Formula  Space group  System  Theory  Remark  Defect formation energy at mid-gap [eV]
K₂Ca₆Si₄O₁₅  P2/c  O-site N, site 2e at 0 0.26 0.25, in the growth that favours it most  r²SCAN with HSE06 band edges  -  0.68
Ba₂AlNbO₆  Fm3̄m  Nb-site Mn, in the growth that favours it most  r²SCAN with HSE06 band edges  -  0.97
Lu₂Ge₂O₇  P1̄  Ge-site Al, site 2i at 0.3 0.33 0.73, in the growth that favours it most  r²SCAN with HSE06 band edges  further charges may be stable  0.81
Ba₂Ca(BO₃)₂  C2/m  O-site F, site 4i at 0.28 0 0.18, in the growth that favours it most  r²SCAN with HSE06 band edges  -  0.49
wolframite-type ScNbO₄  -  O-site F, site 4g at 0.28 0.39 0.06, in the growth that favours it most  r²SCAN with HSE06 band edges  further charges may be stable  -0.99
SrAlF₅  P2₁/c  F-site O, site 4e at 0.37 0.01 0.78, in the growth that favours it most  r²SCAN with HSE06 band edges  -  1.18
α-HgS  -  S vacancy, in the growth that favours it most  r²SCAN+rVV10 with HSE06 band edges  further charges may be stable  0.84
monoclinic CaGe₂O₅  -  Ge-site Mn, site 4e at 0 0.69 0.25, in the growth that favours it most  r²SCAN with HSE06 band edges  -  1.53
KTP-type KSnO(PO₄)  -  Sn-site Sb, site 4a at 0.25 0.75 0.8, in the growth that favours it most  r²SCAN with HSE06 band edges  -  -0.29
stibiocolumbite (NbSbO₄)  -  Sb-site Sn, in the growth that favours it most  r²SCAN with HSE06 band edges  further charges may be stable  0.75
Ca₂TiO₄  Pnma  interstitial Ti, in the growth that favours it most  r²SCAN with HSE06 band edges  further charges may be stable  0.17
SrHfSi₃O₉  P6̄c2  Si-site Al, in the growth that favours it most  r²SCAN with HSE06 band edges  further charges may be stable  0.68
MgHfN₂  I4₁/amd  N-site O, in the growth that favours it most  r²SCAN with HSE06 band edges  further charges may be stable  -0.49
Ca₄AsPO  I4mm  P-site S, in the growth that favours it most  r²SCAN with HSE06 band edges  further charges may be stable  -0.06
Ba₃AlF₉  Pnma  Al-site Si, in the growth that favours it most  r²SCAN with HSE06 band edges  -  -0.75
BaNb2O6  Pbam  O vacancy, site 4g at 0.09 0.35 0, in the growth that favours it most  r²SCAN with HSE06 band edges  further charges may be stable  -1.46
Ba2NH  R-3m  Y on Ba's site, in the growth that favours it most  r²SCAN with HSE06 band edges  further charges may be stable  0.35
CaGeO3  P-1  Cl on O's site, site 2i at 0.09 0.1 0.1, in the growth that favours it most  r²SCAN with HSE06 band edges  -  1.17
anti-Ruddlesden-Popper Ca₄Sb₂O  I4/mmm  interstitial Ca, in the growth that favours it most  r²SCAN+rVV10 with HSE06 band edges  further charges may be stable  1.05
ScIn(BO₃)₂  R3̄  In-site Mg, in the growth that favours it most  r²SCAN with HSE06 band edges  further charges may be stable  -0.08
ordered Cd₀.₅Zn₀.₅O  Pna2₁  interstitial Cd, in the growth that favours it most  r²SCAN with HSE06 band edges  further charges may be stable  0.05
cubic HfV₂O₇  Pa3̄  O-site Cl, site 24d at 0.06 0.7 0.41, in the growth that favours it most  r²SCAN with HSE06 band edges  further charges may be stable  0.11
Ba₂OTe  P4/nmm  Te antisite on the O site, in the growth that favours it most  r²SCAN+rVV10 with HSE06 band edges  further charges may be stable  3.58
Y₃InO₆  R3̄  Y-site Gd, in the growth that favours it most  r²SCAN with HSE06 band edges  further charges may be stable  0.07
DyNbO₄  I4₁/a  O-site Cl, in the growth that favours it most  r²SCAN with HSE06 band edges  -  0.99
SiP₂O₇  P6₃/m  Si-site vanadium, in the growth that favours it most  r²SCAN with HSE06 band edges  -  0.31
Ba₂(BO₃)Br  P3̄m1  Ba-site La, site 2d at 1/3 2/3 0.07, in the growth that favours it most  r²SCAN with HSE06 band edges  further charges may be stable  -0.44
Pr2MoB2O9  P-1  Zr on Pr's site, site 2i at 0.34 0.29 0.95, in the growth that favours it most  r²SCAN with HSE06 band edges  further charges may be stable  0.46
cubic SrTiO₃  Pm3̄m  O-site Cl, in the growth that favours it most  r²SCAN with HSE06 band edges  further charges may be stable; The perfect crystal gains by a distortion that a defect or a carrier set off in another calculation, so it is probably unstable at 0 K, and these numbers are for the undistorted form  0.86
KHfS₂F  P2₁/m  F antisite on the S site, site 2e at 0.66 0.25 0.37, in the growth that favours it most  r²SCAN with HSE06 band edges  further charges may be stable  -0.29
YVO₄  I4₁/amd  vanadium-site Mo, in the growth that favours it most  r²SCAN with HSE06 band edges  further charges may be stable  -0.90
ilmenite-type LiNbO₃  R3̄  Nb-site Ti, in the growth that favours it most  r²SCAN with HSE06 band edges  -  0.51